According to r²SCAN+D3(BJ)-ATM, monoclinic InSiTe2S in No. 5 (1 GPa) has a volume of 27.5 Å³ per atom.